{"compound": "La2Sc4Sn3O2", "space_group": "I4/mmm", "method": "r2SCAN", "saturation magnetic polarisation Js [T]": 0.072, "spin polarisation at the Fermi level [%]": 7}
{"compound": "Pt₂RuCr", "space_group": "P4/mmm, No. 123", "method": "r2SCAN", "saturation magnetic polarisation Js [T]": 0.34, "spin polarisation at the Fermi level [%]": 47}
{"compound": "RbZnFe2Br8", "space_group": "C2/m", "method": "r²SCAN+U+rVV10", "saturation magnetic polarisation Js [T]": 0.28, "spin polarisation at the Fermi level [%]": -100}
{"compound": "Al₂ZnCa₆", "space_group": "Immm, No. 71", "method": "r2SCAN", "saturation magnetic polarisation Js [T]": 0.005, "spin polarisation at the Fermi level [%]": 33}